Calculated properties

Q: What does HISS give for UNi3Pt2 in Imm2 (remark: doubtful: it includes the strain energy of another functional's geometry)?
A: The energy relative to the composition-weighted average of UPt5 and UNi5 in their F-43m forms is -16.44 meV atom⁻¹.